First-principles data

According to WC, cubic Ni2InSn (Fm-3m) has a density of states within about 0.2 eV of the Fermi level of 0.345 states/eV per atom and a mean Fermi velocity of 7.620 10⁵ m/s.

According to DFT-PBE, the (110) surface of CoCu2 (Fm-3m) (3.9 Å film) has a density of states within about 0.2 eV of the Fermi level of 1.280 states/eV per atom, a spin polarisation near the Fermi level of -70.34 % and a largest spin moment on one atom of 1.715 μB.

At the r2SCAN+rVV10 level, the (001) surface of B20 MnSi (P213) (8.9 Å film) shows a density of states within about 0.2 eV of the Fermi level of 0.564 states/eV per atom, a spin polarisation near the Fermi level of 9.19 % and a largest spin moment on one atom of 3.210 μB.

According to DFT (LDA), the (11-20) hcp titanium surface (8.7 Å thick film) (remark: doubtful) has a density of states within about 0.2 eV of the Fermi level of 1.097 states/eV per atom.